Computed values

formula & case & functional & remark & result \\
\hline
α-cristobalite SiO2(101) with 4.9 Q³ silanols/nm² & Ir atom (in a molecule with no bond to the surface; bonded to 9 C) of intact adsorbed (1,3-cyclohexadiene)(methylcyclopentadienyl)iridium, adsorbed at an areal density of 0.61/nm² & HSE06 ΔSCF on r2SCAN+rVV10 geometries & not checked against measurements; less sure for a transition metal in a compound & core-level Ir 4f7/2 binding-energy shift (relative to Ir bonded to 9 C in gaseous Ir(MeCp)(chd)) 0.11 eV \\
Ir(111), with a quarter layer of O in fcc hollows (2×2) & surface Ir atom (bonded to 9 Ir, and to C of the adsorbate; 1.1 Å below the adsorbate-free surface's top heavy atom) beside intact adsorbed (1,3-cyclohexadiene)(methylcyclopentadienyl)iridium, coverage 0.98 per nm² & r2SCAN ΔSCF on r2SCAN+rVV10 geometries & its lab check passed, but had no case like this; partly dissociated, with a bond stretched by over 18%; a bond of the surface opens & EB(Ir 4f7/2) − EB(substrate Ir 4f7/2) -0.42 eV; final-state component of the Ir 4f7/2 CLS (referenced to the substrate line) 0.10 eV \\